Calculations on ZrVCSi in P-3m1 (in the TiVCSi lattice) with WC yield a near-Fermi-level density of states (DOS, window half-width ≈ 0.2 eV) of 0.400 states/eV per atom.

With r²SCAN, we obtain for hcp Au in P63/mmc (-0.5% uniaxial strain along [11-20]) a near-Fermi-level density of states (DOS, window half-width ≈ 0.2 eV) of 0.278 states/eV per atom and a Fermi-surface average of v<sub>F</sub> of 14.02 10⁵ m/s.

Calculations on TiRu<sub>3</sub> in Pm-3m with TM yield a near-Fermi-level density of states (DOS, window half-width ≈ 0.2 eV) of 1.167 states/eV per atom and a Fermi-surface average of v<sub>F</sub> of 4.322 10⁵ m/s.

Calculations on SrPdCuZn in R3m with r²SCAN yield a near-Fermi-level density of states (DOS, window half-width ≈ 0.2 eV) of 0.396 states/eV per atom, a Fermi-surface average of v<sub>F</sub> of 6.983 10⁵ m/s, a direction-averaged Drude plasma frequency of 5.435 eV, a Drude ħω_p (ab-plane component) of 6.312 eV, an orientation-averaged ρλ product of 13.70 10⁻¹⁶ Ω m² and a product of resistivity and electron mean free path in the ab plane of 10.69 10⁻¹⁶ Ω m².

Calculations on Mg<sub>4</sub>NiCu in I422 with r²SCAN (remark: doubtful) yield a near-Fermi-level density of states (DOS, window half-width ≈ 0.2 eV) of 0.486 states/eV per atom.

Calculations on PdNb<sub>2</sub>Te<sub>6</sub> in C2/m with vdW-DF3-opt2 yield a near-Fermi-level density of states (DOS, window half-width ≈ 0.2 eV) of 0.291 states/eV per atom.

With r²SCAN, we obtain for ordered Sn<sub>0.5</sub>Ge<sub>0.25</sub>Si<sub>0.25</sub> in C2 (under uniaxial strain of +2.4% in the [100] direction, other dimensions fixed) a near-Fermi-level density of states (DOS, window half-width ≈ 0.2 eV) of 0.011 states/eV per atom, a strain energy of 5.623 meV/atom and a uniaxial stress (tension positive) of 2.634 GPa.

With vdW-DF-C09, we obtain for MgRh2Zn in Fm-3m (on the lattice of MgRh2Si) a near-Fermi-level density of states (DOS, window half-width ≈ 0.2 eV) of 0.699 states/eV per atom and a Fermi-surface average of v<sub>F</sub> of 5.194 10⁵ m/s.